Q: What does PBEsol on r²SCAN+rVV10 geometries give for a shorted capacitor of wurtzite Al0.67Sc0.33N (0001) on Pt(111) and under Zr-ended ZrN(111) (8 cation planes thick, ordered alloy with zigzag chains of the rarer cation, fcc Pt and rock-salt ZrN strained to fit the film, abrupt single-domain model, polarized away from the top interface) (remark: the same calculation in HSE06 missed its lab check)?
A: The electron barrier height for polarization directed away from the interface is 0.79 eV, the conduction-band offset from the electrode Fermi level (P toward the interface) is 1.93 eV, the Φ_p (P pointing away from the interface) is 2.11 eV and the hole Schottky barrier height with polarization pointing toward the interface is 0.97 eV.

Task: estimate the HSE06 band edges on the r²SCAN+rVV10 line-up result for a shorted capacitor of polar (Pca21) Hf0.5Zr0.5O2 (001) between W(110) electrodes (8 cation planes thick, ordered alloy, bcc W strained to fit the film, abrupt single-domain model, polarization counted from cubic fluorite, with Mo in place of the metal of the electrode's first plane at its top interface, polarized toward the top interface) (remark: this method missed its lab check).
Answer: electron barrier height for polarization directed away from the interface 1.94 eV, conduction-band offset from the electrode Fermi level (P toward the interface) 2.03 eV, Φ_p (P pointing away from the interface) 3.84 eV and hole Schottky barrier height with polarization pointing toward the interface 3.75 eV

Q: What does r²SCAN+rVV10 give for a short-circuited TaN(111)/HfO₂(001)/TaN(111) capacitor with a polar Pca2_1 film and N-terminated electrodes (8-cation-layer film, NaCl-type TaN coherently strained to it, single domain, atomically abrupt interfaces, cubic fluorite as the polarization reference) (remark: the same calculation in HSE06 missed its lab check; an electrode reconstructed)?
A: The electron barrier height for polarization directed away from the interface is 1.55 eV, the conduction-band offset from the electrode Fermi level (P toward the interface) is 3.57 eV and the hole Schottky barrier height with polarization pointing toward the interface is 1.50 eV.

Q: What does PBEsol on r²SCAN+rVV10 geometries give for a short-circuited TaN(111)/Hf₀.₅Zr₀.₅O₂(001)/TaN(111) capacitor with a polar Pca2_1 film and Ta-terminated electrodes (thickness: 10 cation planes, alloy: ordered, electrodes: TaN (B1) strained to the film, model: abrupt single-domain, P reference: cubic fluorite) (remark: the same calculation in HSE06 missed its lab check; an electrode reconstructed)?
A: The electron barrier height for polarization directed away from the interface is 0.85 eV, the conduction-band offset from the electrode Fermi level (P toward the interface) is 1.56 eV, the Φ_p (P pointing away from the interface) is 3.20 eV and the hole Schottky barrier height with polarization pointing toward the interface is 2.49 eV.

Task: estimate the r²SCAN+rVV10 result for a capacitor at V = 0 (film: wurtzite Al₀.₈₆B₀.₁₄N (0001), both electrodes: NbN (111) with Nb termination) (8-cation-layer film, minority cations ordered in zigzag chains, rocksalt NbN electrodes strained to the film lattice, monodomain) (remark: the same calculation in HSE06 missed its lab check; an electrode reconstructed; an interface reacted).
Answer: electron barrier height for polarization directed away from the interface 2.02 eV, conduction-band offset from the electrode Fermi level (P toward the interface) 2.46 eV, Φ_p (P pointing away from the interface) 3.10 eV and hole Schottky barrier height with polarization pointing toward the interface 2.66 eV

Q: What does LDA on r²SCAN+rVV10 geometries give for a shorted Hf₀.₅Zr₀.₅O₂ FeCAP (Pca21 phase, (001) orientation) with RuAl(110) on both sides (8 cation planes thick, ordered alloy, CsCl-type RuAl strained to fit the film, abrupt single-domain model, polarization counted from cubic fluorite, with 1/2 O removed for each outermost cation at its top interface, polarized away from the top interface) (remark: the same calculation in HSE06 missed its lab check)?
A: The electron barrier height for polarization directed away from the interface is 1.12 eV, the conduction-band offset from the electrode Fermi level (P toward the interface) is 1.48 eV, the Φ_p (P pointing away from the interface) is 2.89 eV and the hole Schottky barrier height with polarization pointing toward the interface is 2.53 eV.

Task: estimate the LDA on r²SCAN+rVV10 geometries result for tetragonal BaTiO₃ (001) (space group P4mm) grown on SrO-terminated SrRuO₃(001) and capped by SrO-terminated SrMoO₃(001), in short circuit (17 cation planes thick, ending in TiO2, cubic perovskite SrRuO3 and cubic perovskite SrMoO3 strained to fit the film, abrupt single-domain model, polarized away from the top interface) (remark: the same calculation in HSE06 missed its lab check; sensitive to the k-mesh; sensitive to spin; a band edge is near the Fermi level in r2SCAN+rVV10, so carriers may spill into the film).
Answer: electron barrier height for polarization directed away from the interface 0.23 eV, conduction-band offset from the electrode Fermi level (P toward the interface) -0.04 eV, Φ_p (P pointing away from the interface) 1.54 eV and hole Schottky barrier height with polarization pointing toward the interface 1.81 eV

Task: estimate the RPBE on r²SCAN+rVV10 geometries result for a shorted capacitor of tetragonal (P4mm) PbZr0.5Ti0.5O3 (001) between Ni(001) electrodes (17 cation planes thick, ending in (Zr,Ti)O2, ordered alloy, fcc Ni strained to fit the film, abrupt single-domain model) (remark: the same calculation in HSE06 missed its lab check; carriers spilled into the film in r2SCAN+rVV10, so barriers and fields reflect a pinned band edge, not the interface).
Answer: electron barrier height for polarization directed away from the interface 1.28 eV, conduction-band offset from the electrode Fermi level (P toward the interface) -0.20 eV, Φ_p (P pointing away from the interface) 1.24 eV and hole Schottky barrier height with polarization pointing toward the interface 2.72 eV

Task: estimate the RPBE on r²SCAN+rVV10 geometries result for a short-circuited TiN(111)/Hf₀.₅Zr₀.₅O₂(001)/TiN(111) capacitor with a polar Pca2_1 film and Ti-terminated electrodes (8 cation planes thick, ordered alloy, rock-salt TiN strained to fit the film, abrupt single-domain model, polarization counted from cubic fluorite, with Nb in place of all the outermost cations and 1/2 O added for each outermost cation at its top interface, polarized away from the top interface) (remark: the same calculation in HSE06 missed its lab check; the film became distorted at an interface).
Answer: electron barrier height for polarization directed away from the interface 1.48 eV, conduction-band offset from the electrode Fermi level (P toward the interface) 0.28 eV, Φ_p (P pointing away from the interface) 2.64 eV and hole Schottky barrier height with polarization pointing toward the interface 3.84 eV

Task: estimate the TASK on r²SCAN+rVV10 geometries result for a capacitor at V = 0 (film: wurtzite Al₀.₆₇Sc₀.₃₃N (0001), both electrodes: TiN (111) with Ti termination) (d = 8 cation planes, chain-ordered alloy, rock-salt TiN strained to the film, ideal abrupt interfaces, one domain, Nb for the metal of the first electrode plane at the top interface, polarized away from the top interface) (remark: the same calculation in HSE06 missed its lab check; the electrode is strained by up to 5.6%).
Answer: electron barrier height for polarization directed away from the interface 1.01 eV, conduction-band offset from the electrode Fermi level (P toward the interface) 2.11 eV, Φ_p (P pointing away from the interface) 3.02 eV and hole Schottky barrier height with polarization pointing toward the interface 1.92 eV

Q: What does PBEsol with a finer k-mesh on r²SCAN+rVV10 geometries give for the Ir(110)/Hf₀.₅Zr₀.₅O₂(100)/Ir(110) heterostructure in short circuit with Hf₀.₅Zr₀.₅O₂ in the P42/nmc phase (8 cation planes thick, ordered alloy, clamped to the polar phase's lattice, pseudocubic indices, fourfold axis in the plane along the polar phase's long axis, fcc Ir strained to fit the film, abrupt single-domain model) (remark: the same calculation in HSE06 missed its lab check)?
A: The electron barrier height averaged over both interfaces is 1.71 eV and the hole barrier height averaged over both interfaces is 2.55 eV.

Q: What does r²SCAN+rVV10 give for a shorted capacitor of polar (Pca21) HfO2 (111) between Ru(0001) electrodes (6 cation planes thick, hcp Ru strained to fit the film, abrupt single-domain model, polarization counted from cubic fluorite, with 1/2 O removed and 1/2 F added for each outermost cation at its top interface, polarized toward the top interface) (remark: the same calculation in HSE06 missed its lab check)?
A: The electron barrier height for polarization directed away from the interface is 2.08 eV, the conduction-band offset from the electrode Fermi level (P toward the interface) is 2.21 eV, the Φ_p (P pointing away from the interface) is 2.84 eV and the hole Schottky barrier height with polarization pointing toward the interface is 2.71 eV.

Task: estimate the LDA on r²SCAN+rVV10 geometries result for a shorted capacitor of polar (Pca21) ZrO2 (111) between Ru(0001) electrodes (6 cation planes thick, hcp Ru strained to fit the film, abrupt single-domain model, polarization counted from cubic fluorite, with 1/2 O added for each outermost cation at its top interface, polarized away from the top interface) (remark: the same calculation in HSE06 missed its lab check).
Answer: electron barrier height for polarization directed away from the interface 1.76 eV, conduction-band offset from the electrode Fermi level (P toward the interface) 1.58 eV, Φ_p (P pointing away from the interface) 2.01 eV and hole Schottky barrier height with polarization pointing toward the interface 2.19 eV

Q: What does RPBE on r²SCAN+rVV10 geometries give for a shorted capacitor of wurtzite ZnO (0001) between Cu(111) electrodes (8 cation planes thick, fcc Cu strained to fit the film, abrupt single-domain model) (remark: the same calculation in HSE06 missed its lab check; sensitive to the k-mesh; a band edge is near the Fermi level in r2SCAN+rVV10, so carriers may spill into the film)?
A: The electron barrier height for polarization directed away from the interface is -0.45 eV, the conduction-band offset from the electrode Fermi level (P toward the interface) is 0.02 eV, the Φ_p (P pointing away from the interface) is 1.36 eV and the hole Schottky barrier height with polarization pointing toward the interface is 0.89 eV.

Q: What does r²SCAN+rVV10 give for a wurtzite Al₀.₆₇Sc₀.₃₃N(0001) film sandwiched between two Mo(110) electrodes under short-circuit boundary conditions (8 cation planes thick, ordered alloy with zigzag chains of the rarer cation, bcc Mo strained to fit the film, abrupt single-domain model, with Ru in place of the metal of the electrode's first plane at its top interface, polarized toward the top interface) (remark: the same calculation in HSE06 missed its lab check; an electrode reconstructed)?
A: The electron barrier height for polarization directed away from the interface is 1.06 eV, the conduction-band offset from the electrode Fermi level (P toward the interface) is 1.31 eV, the Φ_p (P pointing away from the interface) is 2.28 eV and the hole Schottky barrier height with polarization pointing toward the interface is 2.03 eV.

Task: estimate the LDA on r²SCAN+rVV10 geometries result for a short-circuited W(110)/ZrO₂(001)/W(110) capacitor with a polar Pca2_1 film (8 cation planes thick, bcc W strained to fit the film, abrupt single-domain model, polarization counted from cubic fluorite, with 1 O removed for each outermost cation at its top interface, polarized toward the top interface) (remark: the same calculation in HSE06 missed its lab check).
Answer: electron barrier height for polarization directed away from the interface 1.12 eV, conduction-band offset from the electrode Fermi level (P toward the interface) 0.36 eV, Φ_p (P pointing away from the interface) 2.70 eV and hole Schottky barrier height with polarization pointing toward the interface 3.46 eV

Q: What does spin-polarized r²SCAN+rVV10 on geometries relaxed without spin give for a capacitor stack at 0 V (film: wurtzite Al₀.₇₅Y₀.₂₅N (0001), both electrodes: Zr-terminated ZrB₂ (0001)) (t = 8 cation layers, ordered zigzag chains of minority cations, ZrB₂ (AlB₂ type) strained to film, monodomain, abrupt interfaces) (remark: the same calculation in HSE06 missed its lab check; the electrode is strained by up to 5.6%; carriers spilled into the film in r2SCAN+rVV10, so barriers and fields reflect a pinned band edge, not the interface)?
A: The electron barrier height for polarization directed away from the interface is -0.73 eV, the conduction-band offset from the electrode Fermi level (P toward the interface) is 1.50 eV, the Φ_p (P pointing away from the interface) is 4.00 eV and the hole Schottky barrier height with polarization pointing toward the interface is 1.77 eV.

Q: What does TASK on r²SCAN+rVV10 geometries give for a shorted capacitor of tetragonal (P4mm) BaTiO3 (001) on SrO-ended SrRuO3(001) and under Ag(001) (17 cation planes thick, ending in TiO2, cubic perovskite SrRuO3 and fcc Ag strained to fit the film, abrupt single-domain model, polarized away from the top interface) (remark: the same calculation in HSE06 missed its lab check; sensitive to spin; carriers spilled into the film in r2SCAN+rVV10, so barriers and fields reflect a pinned band edge, not the interface)?
A: The electron barrier height for polarization directed away from the interface is -0.01 eV, the conduction-band offset from the electrode Fermi level (P toward the interface) is 0.22 eV, the Φ_p (P pointing away from the interface) is 2.64 eV and the hole Schottky barrier height with polarization pointing toward the interface is 2.41 eV.

Q: What does r²SCAN+rVV10 give for a shorted capacitor of polar (Pca21) Hf0.5Zr0.5O2 (001) on Ti-ended TiN(111) and under Mo(110) (8 cation planes thick, ordered alloy, rock-salt TiN and bcc Mo strained to fit the film, abrupt single-domain model, polarization counted from cubic fluorite, polarized toward the top interface) (remark: the same calculation in HSE06 missed its lab check)?
A: The electron barrier height for polarization directed away from the interface is 1.02 eV, the conduction-band offset from the electrode Fermi level (P toward the interface) is 1.62 eV, the Φ_p (P pointing away from the interface) is 3.60 eV and the hole Schottky barrier height with polarization pointing toward the interface is 2.99 eV.

Task: estimate the PBEsol on r²SCAN+rVV10 geometries result for a short-circuited RuO₂(100)/Hf₀.₅Zr₀.₅O₂(001)/RuO₂(100) capacitor with a polar Pca2_1 film and O-terminated electrodes (8 cation planes thick, ordered alloy, rutile RuO2 strained to fit the film, abrupt single-domain model, polarization counted from cubic fluorite, with 1/2 H added for each outermost cation at its top interface, polarized away from the top interface) (remark: the same calculation in HSE06 missed its lab check; sensitive to spin).
Answer: electron barrier height for polarization directed away from the interface 2.65 eV, conduction-band offset from the electrode Fermi level (P toward the interface) 1.66 eV, Φ_p (P pointing away from the interface) 1.37 eV and hole Schottky barrier height with polarization pointing toward the interface 2.36 eV

Q: What does LDA on r²SCAN+rVV10 geometries give for a capacitor at V = 0 (film: wurtzite ZnO (0001), both electrodes: HfN (111) with Hf termination) (8 cation layers thick, rock-salt HfN strained to match the film, single domain) (remark: the same calculation in HSE06 missed its lab check; an interface reacted; sensitive to the k-mesh; a band edge is near the Fermi level in r2SCAN+rVV10, so carriers may spill into the film)?
A: The electron barrier height for polarization directed away from the interface is -0.39 eV, the conduction-band offset from the electrode Fermi level (P toward the interface) is -0.53 eV, the Φ_p (P pointing away from the interface) is 1.14 eV and the hole Schottky barrier height with polarization pointing toward the interface is 1.29 eV.

Q: What does LDA on r²SCAN+rVV10 geometries give for a wurtzite Al₀.₆₇Sc₀.₃₃N(0001) film sandwiched between two Pt(111) electrodes under short-circuit boundary conditions (8 cation planes, ordered alloy with zigzag chains of the minority cation, fcc Pt strained to the film, abrupt single-domain model, first metal plane of the top electrode replaced by W, polarization pointing away from the top interface) (remark: the same calculation in HSE06 missed its lab check)?
A: The electron barrier height for polarization directed away from the interface is 0.47 eV, the conduction-band offset from the electrode Fermi level (P toward the interface) is 1.90 eV, the Φ_p (P pointing away from the interface) is 2.41 eV and the hole Schottky barrier height with polarization pointing toward the interface is 0.98 eV.

Q: What does HSE06 band edges on the r²SCAN+rVV10 line-up give for a short-circuited ZrB₂(0001)/Hf₀.₅Zr₀.₅O₂(001)/ZrB₂(0001) capacitor with a polar Pca2_1 film and Zr-terminated electrodes (8 cation layers thick, ordered alloy, AlB₂-type ZrB₂ strained to match the film, abrupt interfaces, single domain, polarization relative to cubic fluorite) (remark: this method missed its lab check; the film became distorted at an interface)?
A: The conduction-band offset from the electrode Fermi level (P toward the interface) is 0.73 eV.

Task: estimate the HSE06 band edges on the r²SCAN+rVV10 line-up result for a capacitor at V = 0 (film: wurtzite Zn₀.₆₇Mg₀.₃₃O (0001), both electrodes: ZrN (111) with Zr termination) (8-cation-layer film, minority cations ordered in zigzag chains, rocksalt ZrN electrodes strained to the film lattice, monodomain) (remark: this method missed its lab check; an interface reacted; carriers spilled into the film in r2SCAN+rVV10, so barriers and fields reflect a pinned band edge, not the interface).
Answer: electron barrier height for polarization directed away from the interface 0.30 eV, conduction-band offset from the electrode Fermi level (P toward the interface) -0.52 eV, Φ_p (P pointing away from the interface) 3.14 eV and hole Schottky barrier height with polarization pointing toward the interface 3.97 eV

Q: What does TASK on r²SCAN+rVV10 geometries give for a wurtzite Al₀.₆₇Sc₀.₃₃N(0001) film sandwiched between two Nb(111) electrodes under short-circuit boundary conditions (single-domain ordered alloy film of 8 cation planes, less abundant cation in zigzag chains, atomically sharp contacts to bcc niobium strained to the film) (remark: the same calculation in HSE06 missed its lab check; the electrode is strained by up to 5.3%)?
A: The electron barrier height for polarization directed away from the interface is 1.40 eV, the conduction-band offset from the electrode Fermi level (P toward the interface) is 1.18 eV, the Φ_p (P pointing away from the interface) is 2.52 eV and the hole Schottky barrier height with polarization pointing toward the interface is 2.74 eV.

Task: estimate the PBEsol on r²SCAN+rVV10 geometries result for a short-circuited W(110)/HfO₂(001)/W(110) capacitor with a polar Pca2_1 film (8 cation planes thick, bcc W strained to fit the film, abrupt single-domain model, polarization counted from cubic fluorite, with 1/2 O added and 1/2 H added for each outermost cation at its top interface, polarized toward the top interface) (remark: the same calculation in HSE06 missed its lab check).
Answer: electron barrier height for polarization directed away from the interface 1.56 eV, conduction-band offset from the electrode Fermi level (P toward the interface) 1.80 eV, Φ_p (P pointing away from the interface) 2.83 eV and hole Schottky barrier height with polarization pointing toward the interface 2.58 eV

Q: What does r²SCAN+rVV10 give for a shorted capacitor of wurtzite Al0.67Sc0.33N (0001) on Pt(111) and under Nb-ended NbN(111) (8 cation planes thick, ordered alloy with zigzag chains of the rarer cation, fcc Pt and rock-salt NbN strained to fit the film, abrupt single-domain model, polarized toward the top interface) (remark: the same calculation in HSE06 missed its lab check; the top electrode is strained by up to 5.0%; a band edge is near the Fermi level in r2SCAN+rVV10, so carriers may spill into the film)?
A: The electron barrier height for polarization directed away from the interface is 1.60 eV, the conduction-band offset from the electrode Fermi level (P toward the interface) is 0.24 eV, the Φ_p (P pointing away from the interface) is 1.31 eV and the hole Schottky barrier height with polarization pointing toward the interface is 2.67 eV.

Q: What does PBEsol in Quantum ESPRESSO on r²SCAN+rVV10 geometries give for the short-circuited Cr/BaTiO₃/Cr heterostructure (tetragonal P4mm film, all layers (001)-oriented) (single-domain TiO₂-terminated slab, 17 cation layers thick, bcc Cr constrained to the slab's in-plane lattice, abrupt contacts) (remark: the same calculation in HSE06 missed its lab check; sensitive to spin; carriers spilled into the film in r2SCAN+rVV10, so barriers and fields reflect a pinned band edge, not the interface)?
A: The electron barrier height for polarization directed away from the interface is 0.43 eV, the conduction-band offset from the electrode Fermi level (P toward the interface) is -0.15 eV, the Φ_p (P pointing away from the interface) is 1.39 eV and the hole Schottky barrier height with polarization pointing toward the interface is 1.96 eV.

Task: estimate the PBEsol on r²SCAN+rVV10 geometries result for a short-circuited IrO₂(100)/Hf₀.₅Zr₀.₅O₂(001)/IrO₂(100) capacitor with a polar Pca2_1 film and O-terminated electrodes (10 cation planes thick, ordered alloy, rutile IrO2 strained to fit the film, abrupt single-domain model, polarization counted from cubic fluorite) (remark: the same calculation in HSE06 missed its lab check; the film became distorted at an interface).
Answer: electron barrier height for polarization directed away from the interface 3.15 eV, conduction-band offset from the electrode Fermi level (P toward the interface) 1.27 eV, Φ_p (P pointing away from the interface) 0.86 eV and hole Schottky barrier height with polarization pointing toward the interface 2.75 eV

Q: What does RPBE on r²SCAN+rVV10 geometries give for a shorted capacitor of wurtzite Al0.86B0.14N (0001) between Rh(111) electrodes (8 cation planes thick, ordered alloy with zigzag chains of the rarer cation, fcc Rh strained to fit the film, abrupt single-domain model) (remark: the same calculation in HSE06 missed its lab check)?
A: The electron barrier height for polarization directed away from the interface is 3.27 eV, the conduction-band offset from the electrode Fermi level (P toward the interface) is 2.45 eV, the Φ_p (P pointing away from the interface) is 1.21 eV and the hole Schottky barrier height with polarization pointing toward the interface is 2.03 eV.

Task: estimate the TASK on r²SCAN+rVV10 geometries result for a short-circuited Ru(0001)/Hf₀.₅Zr₀.₅O₂(111)/Ru(0001) capacitor with a polar Pca2_1 film (film of 6 cation layers, cation-ordered alloy, lattice-matched hcp Ru, sharp interfaces and one domain, cubic fluorite as the P = 0 reference, first metal plane of the top electrode made of Pt, P up, toward the top interface) (remark: the same calculation in HSE06 missed its lab check).
Answer: electron barrier height for polarization directed away from the interface 2.18 eV, conduction-band offset from the electrode Fermi level (P toward the interface) 2.49 eV, Φ_p (P pointing away from the interface) 3.14 eV and hole Schottky barrier height with polarization pointing toward the interface 2.83 eV

Q: What does HSE06 band edges on the r²SCAN+rVV10 line-up give for a short-circuited Co(0001)/HfO₂(111)/Co(0001) capacitor with a polar Pca2_1 film (6 cation layers thick, hcp Co strained to match the film, abrupt interfaces, single domain, polarization relative to cubic fluorite) (remark: this method missed its lab check; an electrode reconstructed)?
A: The electron barrier height for polarization directed away from the interface is 2.33 eV, the conduction-band offset from the electrode Fermi level (P toward the interface) is 2.47 eV, the Φ_p (P pointing away from the interface) is 3.79 eV and the hole Schottky barrier height with polarization pointing toward the interface is 3.66 eV.